Calculated properties

Compound; System; Functional; Shortest bond length Zr-O [Å]; Longest bond length Zr-O [Å]; Bond length Zr-N (to the adsorbate) [Å]
ZrO2(-111) (monoclinic, hydroxylated, bridging OH at 4.5 nm⁻²); "surface Zr atom (bonded to 6 O, and to N of the adsorbate; 1.6 Å below the adsorbate-free surface's top heavy atom) beside intact adsorbed 1,2,4-triazole, areal coverage of 0.75 per square nanometer"; r2SCAN+rVV10; 2.05; 2.34; 2.42